Calculated properties

| compound | symmetry | theory | remark | B/G ratio | P-wave velocity V<sub>P</sub> [km/s] | v<sub>t</sub> [km/s] | average acoustic velocity [km/s] | Debye temperature [K] | amorphous limit of the lattice thermal conductivity [W/m-K] |
|---|---|---|---|---|---|---|---|---|---|
| monoclinic Ta<sub>2</sub>NiTe<sub>6</sub> | C2/m | r²SCAN+rVV10 | metallic, and in good metals electrons carry most of the heat | 2.63 | 2.45 | 1.23 | 1.38 | 137 | 0.30 |
| tetragonal Ba<sub>8</sub>Bi<sub>5</sub>S | I-4 | r²SCAN+rVV10 | metallic, and in good metals electrons carry most of the heat | 1.95 | 2.69 | 1.48 | 1.65 | 143 | 0.27 |
| orthorhombic ScZrZnIn | Pmmm | r2SCAN meta-GGA | metallic, and in good metals electrons carry most of the heat | 1.76 | 4.88 | 2.77 | 3.08 | 336 | 0.78 |
| monoclinic Ba<sub>2</sub>Sr<sub>5</sub>B<sub>4</sub>S<sub>13</sub> | C2/c | r2SCAN meta-GGA | - | 1.75 | 4.45 | 2.53 | 2.82 | 291 | 0.64 |
| CaYRu2Si4 | Pm | r2SCAN meta-GGA | metallic, and in good metals electrons carry most of the heat | 2.13 | 6.34 | 3.40 | 3.80 | 433 | 1.1 |
| tetragonal Hf<sub>2</sub>AgZn<sub>2</sub> | P4/mbm | r2SCAN meta-GGA | metallic, and in good metals electrons carry most of the heat | 2.04 | 4.32 | 2.35 | 2.62 | 299 | 0.74 |
| tetragonal PdAg<sub>6</sub>Au | P4/mmm | r2SCAN meta-GGA | metallic, and in good metals electrons carry most of the heat | 3.19 | 3.79 | 1.78 | 2.01 | 233 | 0.62 |
| orthorhombic Ta<sub>3</sub>Se<sub>2</sub> | Aem2 | r²SCAN+rVV10 | - | 1.58 | 3.96 | 2.32 | 2.57 | 283 | 0.65 |